| Compound | Symmetry | System | Theory | Remark | Energy per atom referenced to the P31m-ordered phase with 67% unlike pairs [meV/atom] |
|---|---|---|---|---|---|
| Mg3SiGe2N6 | P31m | P31m ordered phase, 33% dissimilar pairs | r2SCAN meta-GGA | doubtful: it includes the strain energy of another functional's geometry | 9.459 |
| Ga3Al3As2PSb3 | P31m | P31m ordered phase, 33% dissimilar pairs | PET-OMat-S+D3(BJ) (machine-learned potential) | - | 2.350 |
| Na2LiGa3S3Se3 | P31c | - | HSEsol | doubtful: it includes the strain energy of another functional's geometry | -1.093 |